Computed values

(TiO2)0.695(Bi2O3)0.198(ZrO2)0.108 glass; r2SCAN with HSE06's shift (remark: a learned potential made the glass); calculated Tauc gap: 3.67 eV; refractive index at 633 nm: 2.442
(La2O3)0.368(ZrO2)0.529(Sc2O3)0.103 glass; r2SCAN with HSE06's shift (remark: a learned potential made the glass); calculated Tauc gap: 5.12 eV; refractive index at 633 nm: 2.118
(ZrO2)0.585(Bi2O3)0.17(HfO2)0.14(TeO2)0.105 glass; r2SCAN with HSE06's shift (remark: a learned potential made the glass); calculated Tauc gap: 3.88 eV; refractive index at 633 nm: 2.226
amorphous Si61Al39 oxynitride with 61% N; r2SCAN with HSE06's shift (remark: a learned potential made the glass); calculated Tauc gap: 4.82 eV; refractive index at 633 nm: 1.882
Si0.59Y0.3Al0.11O0.568N0.818 glass; r2SCAN with HSE06's shift (remark: a learned potential made the glass); calculated Tauc gap: 4.30 eV; refractive index at 633 nm: 1.998
amorphous Hf71Y18Zr11 oxide; r2SCAN with HSE06's shift (remark: a learned potential made the glass); calculated Tauc gap: 5.37 eV; refractive index at 633 nm: 2.107
(Nb2O5)0.6(Bi2O3)0.4 glass; r2SCAN with HSE06's shift (remark: a learned potential made the glass); calculated Tauc gap: 3.85 eV; refractive index at 633 nm: 2.294
Hf0.83Lu0.12La0.05O0.766N0.766 glass; r2SCAN with HSE06's shift (remark: a learned potential made the glass); calculated Tauc gap: 3.24 eV; refractive index at 633 nm: 2.459
Si0.7Y0.3O0.411N0.959 glass; r2SCAN with HSE06's shift (remark: a learned potential made the glass); calculated Tauc gap: 4.19 eV; refractive index at 633 nm: 2.047
(SiO2)0.795(Al2O3)0.205 glass; r2SCAN with HSE06's shift (remark: a learned potential made the glass); calculated Tauc gap: 6.35 eV; refractive index at 633 nm: 1.500
amorphous Si70K30 oxide; r2SCAN with HSE06's shift (remark: a learned potential made the glass); calculated Tauc gap: 6.16 eV; refractive index at 633 nm: 1.468
amorphous Hf50Lu50 oxide; r2SCAN with HSE06's shift (remark: a learned potential made the glass); calculated Tauc gap: 5.40 eV; refractive index at 633 nm: 2.012
amorphous Si50Al29Y21 oxynitride with 12% N; r2SCAN with HSE06's shift (remark: a learned potential made the glass); calculated Tauc gap: 5.78 eV; refractive index at 633 nm: 1.709
(SiO2)0.802(B2O3)0.138(P2O5)0.06 glass; r2SCAN with HSE06's shift (remark: a learned potential made the glass); calculated Tauc gap: 7.94 eV; refractive index at 633 nm: 1.469
Sb40Se30S30 glass (at.%); r2SCAN with HSE06's shift (remark: a learned potential made the glass; this method failed a lab check: Tauc gap, between like materials); calculated Tauc gap: 1.59 eV
75.1SiO$_2$·10.5Al$_2$O$_3$·14.4ZrO$_2$ glass; r2SCAN with HSE06's shift (remark: a learned potential made the glass); calculated Tauc gap: 6.07 eV; refractive index at 633 nm: 1.548
(ZnO)0.413(SiO2)0.317(WO3)0.212(In2O3)0.058 glass; r2SCAN with HSE06's shift (remark: a learned potential made the glass); calculated Tauc gap: 4.35 eV; refractive index at 633 nm: 1.778
(SiO2)0.667(K2O)0.2(B2O3)0.067(P2O5)0.067 glass; r2SCAN with HSE06's shift (remark: a learned potential made the glass); calculated Tauc gap: 6.73 eV; refractive index at 633 nm: 1.474
Ge26Te45S29 glass; r2SCAN with HSE06's shift (remark: a learned potential made the glass; this method failed a lab check: Tauc gap, between like materials); calculated Tauc gap: 0.795 eV
amorphous La78Hf14Zr8 oxide; r2SCAN with HSE06's shift (remark: a learned potential made the glass); calculated Tauc gap: 5.07 eV; refractive index at 633 nm: 2.083
(ZnO)0.454(SiO2)0.309(WO3)0.206(In2O3)0.031 glass; r2SCAN with HSE06's shift (remark: a learned potential made the glass); calculated Tauc gap: 4.43 eV; refractive index at 633 nm: 1.802
amorphous Si oxynitride with 65% N; r2SCAN with HSE06's shift (remark: a learned potential made the glass); calculated Tauc gap: 5.15 eV; refractive index at 633 nm: 1.840
(SiO2)0.667(CaO)0.292(P2O5)0.042 glass; r2SCAN with HSE06's shift (remark: a learned potential made the glass); calculated Tauc gap: 6.80 eV; refractive index at 633 nm: 1.573
(ZrO2)0.546(TiO2)0.361(Bi2O3)0.093 glass; r2SCAN with HSE06's shift (remark: a learned potential made the glass); calculated Tauc gap: 4.02 eV
(La2O3)0.852(BaO)0.148 glass; r2SCAN with HSE06's shift (remark: a learned potential made the glass); calculated Tauc gap: 4.77 eV; refractive index at 633 nm: 2.051
(SiO2)0.683(La2O3)0.22(TiO2)0.098 glass; r2SCAN with HSE06's shift (remark: a learned potential made the glass); calculated Tauc gap: 5.05 eV; refractive index at 633 nm: 1.780
(Al2O3)0.46(SiO2)0.467(TiO2)0.073 glass; r2SCAN with HSE06's shift (remark: a learned potential made the glass); calculated Tauc gap: 4.16 eV; refractive index at 633 nm: 1.631
Sn13As50Te37 glass; r2SCAN with HSE06's shift (remark: a learned potential made the glass; this method failed a lab check: Tauc gap, between like materials); calculated Tauc gap: 0.504 eV
Ge47Sb23Se30 glass; r2SCAN with HSE06's shift (remark: a learned potential made the glass; this method failed a lab check: Tauc gap, between like materials); calculated Tauc gap: 0.312 eV
amorphous Si95Zr5 oxynitride with 25% N; r2SCAN with HSE06's shift (remark: a learned potential made the glass); calculated Tauc gap: 4.88 eV; refractive index at 633 nm: 1.624
Si0.5Al0.34Y0.16O1.384N0.244 glass; r2SCAN with HSE06's shift (remark: a learned potential made the glass); calculated Tauc gap: 5.63 eV; refractive index at 633 nm: 1.713
Ga6Ge32Sb31S31 glass; r2SCAN with HSE06's shift (remark: a learned potential made the glass; this method failed a lab check: Tauc gap, between like materials); calculated Tauc gap: 0.331 eV